First-principles data

r2SCAN ΔSCF on r2SCAN+rVV10 geometries run on bare TiN(100) surface, S atom (bonded to O) of intact adsorbed SOCl2, surface concentration Γ = 0.86 nm⁻² (remark: not checked against measurements; partly dissociated, with a bond stretched by over 18%; at best metastable, as a reacted form is lower) finished: ΔBE(S 2p3/2) vs. S bonded to O and 2 Cl in SOCl2(g) (adsorbate-free surface work function added) = -9.12 eV, initial-state part of the S 2p3/2 shift (relative to S bonded to O and 2 Cl in gaseous SOCl2, after adding the adsorbate-free surface's work function) = -4.67 eV, final-state (screening) part of the S 2p3/2 shift (relative to S bonded to O and 2 Cl in gaseous SOCl2, after adding the adsorbate-free surface's work function) = -4.45 eV
HSE06 ΔSCF on r2SCAN+rVV10 geometries run on clean (-111)-oriented monoclinic ZrO2 surface, S atom (in ClOS; bonded to O and Cl, and to O of the surface) of reacted SOCl2 (split into ClOS (on O and Zr) and Cl (on Zr)), surface concentration Γ = 0.75 nm⁻² (remark: not checked against measurements; other products may be lower; less sure, as electrons probably drifted into a level that the hole pulls down) finished: ΔBE(S 2p3/2) vs. S bonded to O and 2 Cl in SOCl2(g) = -1.64 eV